Calculated properties

We ran PBE+D3(BJ) on Ta$_3$NbS$_7$Se [P3m1] and found that its atomic volume is 18.7 Å³ per atom.